Calculated properties

La3Ni2Sn3 in Cmcm
functional: r2SCAN meta-GGA
rigidity modulus: 33 GPa
Young's modulus: 86 GPa

Mn4FeGa in Cm
functional: r2SCAN meta-GGA
rigidity modulus: 48 GPa
Young's modulus: 122 GPa

YHf3 in Pm-3m
functional: r2SCAN meta-GGA
rigidity modulus: 37 GPa
Young's modulus: 97 GPa

YNi2Ga in P63/mmc
functional: r²SCAN+rVV10
rigidity modulus: 48 GPa
Young's modulus: 124 GPa

platinum(II) sulfide in P42/m
functional: r²SCAN+rVV10
rigidity modulus: 55 GPa
Young's modulus: 150 GPa

Ti8C4N3 in C2/m
functional: r2SCAN meta-GGA
rigidity modulus: 181 GPa
Young's modulus: 438 GPa

HfZr2Al4C6 in R-3m
functional: r2SCAN meta-GGA
rigidity modulus: 146 GPa
Young's modulus: 353 GPa

Heusler Cu2HfAl in Fm-3m
functional: r2SCAN meta-GGA
rigidity modulus: 59 GPa
Young's modulus: 155 GPa